compound	system	method	remark	saddle-point distance R(Ta···Cl) of the bond broken in the reaction [Å]
hydroxylated monoclinic HfO2(-111), with 2.3 terminal OH and 2.3 bridging OH per nm²	reaction O-TaCl4* + H2O → O-TaCl3(OH)* + HCl (co-reactant's ligand exchange; following O-H* + TaCl5 → O-TaCl4* + HCl; the grafted Ta is bonded to two O of the surface), 1.31 nm² cell	r2SCAN+rVV10	the reference surface relaxed to a lower form; the saddle covers only part of the step; the surface rearranged as it relaxed	2.48